DFT results

adsorbed cyclo-C(CH2CH3)CH2CH2CH2CH2CH2 on the (0001) surface of ruthenium by rev-vdW-DF2 => minimum adsorbate–surface C–Ru distance 2.22 Å, longest intra-adsorbate C-C bond length 1.54 Å